Computed values

crystal  space group  case  method  remark  result
cubic Cu4SnPb7  P-43m, No. 215  -  r2SCAN+SOC  -  alloy formation enthalpy from the Fm-3m parent compounds CuSn2 and CuPb2 6.264 meV/atom
MgCdS2  -  (010) thin film, about 13 Å thick, with Sn for the outermost Mg  HSE06  -  electron affinity χ 2.94 eV
monoclinic Pt6Ge3Si  C2/m, No. 12  Pt_Ge^{0} defect (8-fold site), 30-atom cell, from the pure elements  HSE06  doubtful: it includes the strain energy of another functional's geometry  E_f 0.41 eV
Y2Pt4InGa3  P-4m2  -  r2SCAN+SOC  -  density of states within about 0.4 eV of the Fermi energy 0.460 states/eV per atom
trigonal Co3Pt2NiSi3  P3m1, No. 156  (11-20) face, 7.6 Å film  PBEsol  -  mean nearest-neighbor separation 2.285 Å; distance between the top and bottom atomic planes of the slab 5.936 Å; shortest interatomic distance 2.216 Å
hexagonal BaNi2Ge  P63/mmc, No. 194  -  r2SCAN+SOC  -  density of states within about 0.4 eV of the Fermi energy 0.666 states/eV per atom
monoclinic Ta3Nb2VC6  C2/m, No. 12  Vac_Nb^{0} defect, 36-atom cell  HSE06  -  density of states within about 0.4 eV of the Fermi energy 0.258 states/eV per atom
orthorhombic La2Rh2Au  Cmmm, No. 65  -  PBEsol  -  V/N 22.1 A^3/atom